DFT results

| Crystal | Space group | Case | Theory | Separation r(Ge–Ge) of the neighboring atoms pulled apart most under compression to 0% strain [Å] | Separation r(Ge–Ge) of the neighboring atoms pulled apart most under compression to 0.8% strain [Å] | Separation r(Ge–Ge) of the neighboring atoms pulled apart most under compression to 2% strain [Å] | Separation r(Ge–Ge) of the neighboring atoms pulled apart most under compression to 4% strain [Å] | Separation r(Ge–Ge) of the neighboring atoms pulled apart most under compression to 6% strain [Å] | Separation r(Ge–Ge) of the neighboring atoms pulled apart most under compression to 8% strain [Å] |
|---|---|---|---|---|---|---|---|---|---|
| Ge | Fd-3m | in compression along [111], other stresses relaxed | r2SCAN meta-GGA | 2.460 | 2.458 | 2.455 | 2.451 | 2.448 | 2.446 |